{"formula": "diffusion of the Si self-interstitial along the coincidence interface of B20 CoSi(001) with Ti(0001)", "case": "6:15 coincidence cell, rotation angle 0°, Ti strained by 3.4% and -0.5%", "xc": "r²SCAN", "remark": "this method missed its lab check; an idealized interface; metastable, as the host can rebuild around the defect; the host has moments that may be an artifact; not relaxed in its magnetic state; r2SCAN probably overstates its magnetism; the interface was relaxed in a higher electronic state", "energy barrier to migration along [010] [eV]": 3.20}
{"formula": "β-Si₃N₄(0001) with 6.0 NH₂/nm² and 6.0 NH/nm²", "case": "band of the Hf-N stretch of NH2 bonded to Hf (one mode per cell) at the reacting site before the step N-HfCl2(NH2)* + NH3 → N-HfCl(NH2)2* + HCl (earlier: HfCl4 binds at N-H and loses Cl as HCl, then NH3 replaces the grafted group's Cl with NH2, releasing HCl), supercell cross-section 1.5 nm²", "xc": "r2SCAN+rVV10", "mean bond distance of the stretching bonds [Å]": 2.107, "k∥ (Cartesian, interatomic, along the bond) [eV/Å²]": 11.5}
{"formula": "CZr", "sg": "Fm3̄m", "case": "Wᵢ migration", "xc": "optB86b-vdW on r2SCAN geometries", "remark": "not checked against measurements", "barrier to long-range 3D migration [eV]": 1.02, "transition-state solution energy of W, highest saddle, vs. elemental bulk W [eV]": 9.88}
{"formula": "monolayer hexagonal BN (h-BN), freestanding", "case": "one impact of a neutral 5 eV O atom, incident along the normal, on a line that passes 0.71 Å from B at the top and 0.73 Å from N at the top, slab at 0 K, at the moment of the greatest force on the projectile", "xc": "PBEsol on r2SCAN geometries", "remark": "not checked against measurements; one trajectory, not a mean", "E_pot relative to the resting slab plus the isolated projectile [eV]": 1.06}
{"formula": "m-HfO₂(001) between two Ti₃AlC(001) contacts", "case": "O atom (bonded to 1 Al at 1.86 Å and 2 Hf at 2.03 to 2.08 Å; 3.1 Å from the defect's centre; 2.0 Å into the monoclinic HfO2(001) from the electrode's outer plane) at Si on Ti's site (in the electrode's outer plane) in a stack", "xc": "r2SCAN ΔSCF", "remark": "atoms' shifts narrowly missed their lab check; one small model of the interface; atoms move off their sites; the stack's own moments are left out", "O 1s binding energy shift with respect to the same atom without the defect [eV]": 0.11}
{"formula": "α-Al₂O₃", "case": "Co incorporated on the Al sublattice, charge -1, spin 3/2, about C3 symmetry, nucleus: Al with 6 O at 1.81 to 1.99 Å, 3.18 Å from the atom with the most spin, mean of 3 alike", "xc": "PBEsol on HSE06 geometries", "remark": "the isotropic part lacks core polarization", "²⁷Al isotropic hyperfine coupling constant [MHz]": -0.17, "²⁷Al dipolar hyperfine coupling b (A∥ = a_iso + 2b) [MHz]": 0.57}
{"formula": "antimony-doped Zn₂SnO₄ (P₄₁₂₂) (Sb on 3.12% of Zn sites, 7.7 × 10²⁰ Sb atoms per cm³)", "case": "neutral dopant in a periodic supercell, site coordinated by 4 O, undoped r2SCAN lattice parameters, site symmetry 2, without SOC", "xc": "r²SCAN", "remark": "not checked against measurements", "calculated average energy of the Sb s in-gap band measured from the valence-band maximum [eV]": 0.960, "calculated bottom of the Sb s level in the gap, above the valence band edge [eV]": 0.71, "calculated Sb s in-gap band maximum above the valence-band maximum [eV]": 1.02, "degree of filling of the Sb s level within the gap [%]": 100, "Sb site projection of the Sb s impurity level in the gap [%]": 27}
{"formula": "hydroxylated α-cristobalite SiO₂(101) (single silanols, 4.9 OH/nm²)", "case": "loss peak (mostly the O-H stretch of weakly hydrogen-bonded OH bonded to Si; the lower in wavenumber of 2 such) in the infrared difference spectrum (after less before, reacting groups only, field normal to the surface, 20 cm-1 line width) of the step O-H* + SiMe3Cl → O-SiMe2Cl* + CH4, supercell cross-section 1.6 nm²", "xc": "r2SCAN+rVV10", "remark": "such values missed their lab check in r2SCAN+rVV10; the product may have lower forms", "harmonic wavenumber [cm^-1]": 3692}